an isolated pair of neutral Ne and Sb atoms, lowest electronic state found, relative to the separate atoms by scalar-relativistic r2SCAN (remark: not checked against measurements) → interaction energy at a separation of 3 Å 0.103 eV, interaction energy at a separation of 3.25 Å 0.039 eV
ferroelectric orthorhombic hafnium dioxide, N_O, S = 1/2 center of charge +2 and roughly C1 symmetry, on the O site coordinated by 3 Hf at 2.10 Å on average by PBEsol on HSE06 geometries (remark: the electron may be partly the host's own) → N↑ − N↓ summed over all Hf atoms 0.02 electrons, N↑ − N↓ summed over all N atoms 0.68 electrons, N↑ − N↓ summed over all O atoms 0.29 electrons
prereactive complex in the gas-phase abstraction reaction of H atoms with WOF₄ forming WOF₃ and HF, doublet state by ωB97X-D3(BJ) → scissile W–F bond distance 1.85 angstrom, Mayer bond order (MBO) of the W–F bond cleaved during the reaction 1.02, H-F bond distance (bond that forms during the reaction) 3.50 angstrom, MBO of the H–F bond that forms in the reaction 0.00
gas-phase reaction [AlCl2Br]2 → 2 AlCl2Br by r2SCAN-D4//PBE0-D3(BJ) → 298 K dissociation enthalpy 126.4 kJ/mol
Br_Te point defect in suspended monolayer 2H-MoTe₂ by DFT-HSE06 (remark: not checked against measurements) → neutral-defect formation energy with μ_Br and μ_Te from solid Br and solid Te 0.69 eV
the gas-phase dissociation YOF⁻ → YF⁻ + O by ωB97M-V//ωB97X-D3(BJ) (remark: not checked against measurements) → dissociation energy at 0 K 7.04 eV
C (Fd-3m), vacancy of C, charge -1, spin 3/2, about Td symmetry, nucleus: C with 4 C at 1.50 to 1.55 Å, 1.5 Å from the atom with the most spin, mean of 12 alike by r2SCAN on HSE06 geometries (remark: in a test radical the isotropic part was over 25% off the all-electron value) → isotropic HFCC for ¹³C -6.03 MHz, ¹³C anisotropic hyperfine parameter b (A∥ = a + 2b) 0.77 MHz
wurtzite AlN with Y on 33.3% of the cation sites, (0001) film at -1% biaxial strain, one quasi-random Al32Y16N48 cell by DFT (LDA) (remark: the same calculation in r2SCAN+rVV10 missed its lab check) → k_t^2 13.6 %